Calculated properties

MgHfTi2O7 in C2, neutral Ti vacancy, 33-atom cell | DFT (PBEsol) | cell spin magnetic moment: 4 μB | maximum spin magnetic moment on a single atom: 0.897 μB
NiNa₄TeO₆ in No. 2, neutral Na monovacancy (VNa) (site 1 of 5), 48-atom cell | DFT (r2SCAN) | cell spin magnetic moment: 7 μB | maximum spin magnetic moment on a single atom: 1.658 μB
TlHSnF₆ in No. 1, Nb-on-Sn substitution (NbSn), 1 in 4 | DFT (PBEsol) | cell spin magnetic moment: 1 μB | maximum spin magnetic moment on a single atom: 0.517 μB
ordered Hg₀.₆Zn₀.₄Te in No. 8, vanadium-on-Zn substitution, 1 in 6 | DFT (r2SCAN) (remark: doubtful: the moment doesn't fit the electron count, so bands are partly filled on this k-mesh) | cell spin magnetic moment: 2.889 μB | maximum spin magnetic moment on a single atom: 2.582 μB
2H delafossite copper(I) aluminate, Mn-on-Cu substitution (MnCu), 1 in 8 | DFT (PBEsol) | cell spin magnetic moment: 4 μB | maximum spin magnetic moment on a single atom: 3.324 μB
Si₆C₅Ge in No. 21, neutral Si monovacancy (VSi) (4-fold site), 48-atom cell | r2SCAN+D3(BJ) (remark: doubtful: the cell isn't fully relaxed) | cell spin magnetic moment: 2 μB | maximum spin magnetic moment on a single atom: 0.384 μB
Lu2Si2O7 in C2/m, Ni substituting for Si, 1 in 6 | DFT (PBEsol) | cell spin magnetic moment: 4 μB | maximum spin magnetic moment on a single atom: 1.988 μB
t-lanthanum niobate, Ga-on-Nb substitution (GaNb), 1 in 8 | DFT (r2SCAN) | cell spin magnetic moment: 2 μB | maximum spin magnetic moment on a single atom: 0.362 μB
calcium silicon nitride (CaSiN₂) in No. 122, neutral Ca monovacancy (VCa), 64-atom cell | DFT (PBEsol) | cell spin magnetic moment: 1.999 μB | maximum spin magnetic moment on a single atom: 0.119 μB
gamma-InSe in R3m, Sn substituting for Se (site 2 of 2), 1 in 14 | rVV10 (remark: doubtful) | cell spin magnetic moment: 0.237 μB | maximum spin magnetic moment on a single atom: 0.040 μB
magnesium indium fluoride MgInF₅ in No. 15, Pb-on-In substitution (PbIn), 1 in 4 | TASK | cell spin magnetic moment: 0.997 μB | maximum spin magnetic moment on a single atom: 0.411 μB
RuRhCo in I4mm, neutral Rh vacancy, 27-atom cell | r2SCAN+rVV10 (remark: doubtful) | cell spin magnetic moment: 21.21 μB
caesium cadmium bromide (CsCdBr₃) in No. 194, neutral Cd monovacancy (VCd), 30-atom cell | DFT (r2SCAN) | cell spin magnetic moment: 1.997 μB | maximum spin magnetic moment on a single atom: 0.164 μB
K3Na2I5 in Immm, S substituting for I (next to 4 K and 2 Na), 1 in 15 | DFT (r2SCAN) | cell spin magnetic moment: 1 μB
MgCr2O4 in Cmcm, S substituting for O (next to 3 Cr and 2 Mg), 1 in 24 | mBEEF (remark: not the ground state) | cell spin magnetic moment: 36 μB | maximum spin magnetic moment on a single atom: 2.940 μB
AlGa₆P₅As₂ in No. 8, neutral P monovacancy (VP) (site 5 of 5), 42-atom cell | DFT (LDA) (remark: doubtful) | cell spin magnetic moment: 0.185 μB | maximum spin magnetic moment on a single atom: 0.042 μB
B-Nb2O5 in C2/c, Pb substituting for Nb, 1 in 8 | BEEF-vdW | cell spin magnetic moment: 0.999 μB | maximum spin magnetic moment on a single atom: 0.464 μB
Ga₄In₂P₅As in No. 156, Pb-on-Ga substitution (PbGa) (site 2 of 4), 6.25% Pb | DFT (PBEsol) (remark: doubtful: the moment doesn't fit the electron count, so bands are partly filled on this k-mesh) | cell spin magnetic moment: 0.556 μB | maximum spin magnetic moment on a single atom: 0.068 μB
Rb4SeTe in R-3m, neutral Rb vacancy (4-fold site), 24-atom cell | DFT (LDA) | cell spin magnetic moment: 0.991 μB | maximum spin magnetic moment on a single atom: 0.105 μB
M-type gadolinium tantalate, K-on-Ta substitution (KTa), 1 in 8 | DFT (r2SCAN) | cell spin magnetic moment: 52 μB | maximum spin magnetic moment on a single atom: 6.933 μB
Cu3Mo2O9 in P-1, W substituting for Mo (site 2 of 2), 1 in 4 | DFT (r2SCAN) (remark: doubtful: two programs disagree under PBEsol) | cell spin magnetic moment: 6 μB
TlNiGaF6 in P312, neutral F vacancy, 27-atom cell | DFT (PBEsol) | cell spin magnetic moment: 5 μB | maximum spin magnetic moment on a single atom: 1.667 μB
scandium indium aluminum nitride ScIn₂AlN₄ in No. 10, neutral In monovacancy (VIn) (site 1 of 2), 32-atom cell | mBEEF (remark: doubtful: the moment doesn't fit the electron count, so bands are partly filled on this k-mesh) | cell spin magnetic moment: 1.223 μB | maximum spin magnetic moment on a single atom: 0.179 μB
MnCu₂SiS₄ in No. 121, Ga-on-Si substitution (GaSi), 1 in 5 | vdW-DF2 | cell spin magnetic moment: 24 μB | maximum spin magnetic moment on a single atom: 4.142 μB
Ga7AlP4As4 in R3m, neutral As vacancy (site 3 of 4), 48-atom cell | DFT (r2SCAN) (remark: doubtful) | cell spin magnetic moment: 1 μB
tantalum vanadium gallium carbide TaV₃Ga₂C₂ in No. 156, Fe-on-vanadium substitution (Fe_V) (site 1 of 3), 8.33% Fe | TM (remark: doubtful) | cell spin magnetic moment: 1.729 μB
stannite-type InMn₂CuSe₄ in No. 121, Cr-on-Mn substitution (CrMn), 1 in 8 | r2SCAN+rVV10 | cell spin magnetic moment: 1 μB | maximum spin magnetic moment on a single atom: 4.340 μB
magnesium hexafluorostannate (MgSnF₆) in No. 148, Bi-on-Sn substitution (BiSn), 1 in 4 | optB86b-vdW | cell spin magnetic moment: 1 μB
wolframite-type magnesium tungsten oxide in No. 13, Mn-on-W substitution (MnW), 1 in 4 | r2SCAN-L | cell spin magnetic moment: 1 μB | maximum spin magnetic moment on a single atom: 1.087 μB
YAP (yttrium orthoaluminate), Sn-on-Al substitution (SnAl), 1 in 8 | DFT (PBEsol) | cell spin magnetic moment: 1 μB | maximum spin magnetic moment on a single atom: 0.224 μB
SnCaAs₂O₈ in No. 12, neutral Ca monovacancy (VCa), 48-atom cell | mTASK | cell spin magnetic moment: 2 μB | maximum spin magnetic moment on a single atom: 0.757 μB
CdK₂AsH in No. 11, neutral H monovacancy (VH), 30-atom cell | BLYP+D3 | cell spin magnetic moment: 1 μB | maximum spin magnetic moment on a single atom: 0.246 μB